Calculated properties

aluminium monotelluride (AlTe) in Fm-3m, +1.5% [001] uniaxial strain, lateral dimensions fixed; PET-OMAD-S (machine-learned potential); lowest optical-branch frequency at the BZ center (negative for an imaginary mode) 128.0 cm^-1